bulk GaF₃ crystal (space group R-3c), etch reaction GaF3(s) + NH3(g) → GaF2(NH2)(g) + HF(g) / RPBE//r²SCAN+rVV10 (remark: only r2SCAN+rVV10 has a lab check's verdict) / overall ΔE per removed atom: 1.42 eV
hexagonal La2O3 (space group P-3m1), Fe on La's site / HSE06 hybrid DFT (remark: a further charge may be stable; this method missed its lab check) / most positive stable charge state: 3 e